Computed values

Formula; Space group; Method; ε″ (interband, 0.5 eV); ε″ (interband, 0.75 eV); ε″ (interband, 1 eV); ε″ (interband, 1.25 eV); ε″ (interband, 1.5 eV); ε″ (interband, 2 eV)
PtYbGe; Pnma; DFT (r2SCAN); 77; 54; 42; 21; 13; 12